Computed values

MgBeCdSe3 [Cc] was studied in HSE06 hybrid DFT, where its mean bond length at the Be site for 4-fold coordination equals 2.261 Å and its mean bond length at the Mg site for 4-fold coordination equals 2.562 Å.